Computed values

Ge₃Si in #156, B_Si center (site 1 of 4), 1 in 12; HSE06 (remark: doubtful: it includes the strain energy of another functional's geometry); ΔE_sub 1.40 eV
intermetallic WPt₃ in #194, Mo_W center, 1 in 6; PBEsol; ΔE_sub -0.10 eV
CuCoGaO₄ (copper cobalt gallium oxide) in #74, Pb_Co center, 1 in 4; r2SCAN+rVV10 (remark: not the ground state); ΔE_sub 0.97 eV
CuCoNiO₄ (copper cobalt nickel oxide) in #74, Cl_O center (next to 1 Co, 1 Cu and 2 Ni), 1 in 16; PBEsol; ΔE_sub 2.08 eV
intermetallic CaPt₄Ga₆ in #187, Ag_Pt center (10-fold site), 1 in 12; r²SCAN (remark: doubtful); ΔE_sub 1.63 eV
Pd4SiP in Fddd, Ge substituting for Si, 1 in 4; vdW-DF-cx (remark: doubtful: it includes the strain energy of another functional's geometry); ΔE_sub 0.62 eV
TiNb2Ru4Al in R-3m, Hg substituting for Al, 1 in 4; PET-OMAD-S (machine-learned potential); ΔE_sub 2.18 eV
half-Heusler PtTiGe in #216, Mg_Ge center, 1 in 8; PET-OMat-S (machine-learned potential); ΔE_sub 1.43 eV
intermetallic Ag₃Cu₄ in #146, Fe_Cu center (site 1 of 2), 1 in 16; r²SCAN; ΔE_sub 0.76 eV
KAs₂ (potassium arsenide) in #12, Ba_K center, 1 in 12; PET-MAD-S 1.6 (machine-learned potential); ΔE_sub -0.94 eV
Zr₅Ge₃ (zirconium germanide) in #193, Si_Ge center, 1 in 12; optB88-vdW (remark: doubtful: it includes the strain energy of another functional's geometry); ΔE_sub -0.10 eV
Ra₂ScWO₆ (radium scandium tungsten oxide) in #225, Ta_W center, 1 in 4; r2SCAN+SOC; ΔE_sub -3.38 eV